Formula	Case	Method	Remark	Result
one Ne atom on free-standing monolayer h-BN with a ten-atom hole (two fused rings) whose 8 rim atoms each carry one H	the relaxed defect's two sides differ, and one is called the upper	RPBE-D3(0) on r2SCAN+rVV10 geometries	r2SCAN+rVV10 missed its lab check on the few such cases measured; partly strain, at r2SCAN+rVV10's lattice constant; only a gas that has settled in a well meets a barrier	E<sub>TS</sub> − E<sub>sheet</sub> − E<sub>gas</sub> for permeation -0.018 eV
a (101) superlattice of rutile TiO2 and SnO2	2 and 1 cation planes in turn, stress-free	PBEsol	not checked against measurements; the rutile cell can't hold a distortion that may lower it	energy with respect to 0.667 rutile TiO<sub>2</sub> + 0.333 rutile SnO<sub>2</sub> 68.7 meV per formula unit
two-atom system of uncharged P and Te in free space	collision: head-on, energy: CM frame, electronic state: lowest found	scalar-relativistic Hartree-Fock	not checked against measurements	r<sub>min</sub>(E = 1000 eV) 0.571 angstrom; r<sub>min</sub>(E = 3000 eV) 0.3834 angstrom
β-Si3N4(0001) with 6.0 OH and 6.0 NH per nm²	tetrakis(tert-butoxo)hafnium adsorbed, 1.50 nm² cell	transition-state theory on ωB97M-V//r2SCAN+rVV10	not checked against measurements; the slab has a lower form	E<sub>a</sub>(molecular desorption, 250 °C) in the Arrhenius rate law 1.10 eV; lg(k<sub>des</sub>/s⁻¹), molecular desorption, T = 150 °C 8.2; lg(k<sub>des</sub>/s⁻¹), molecular desorption, T = 250 °C 10.7; lg(k<sub>des</sub>/s⁻¹), molecular desorption, T = 350 °C 12.4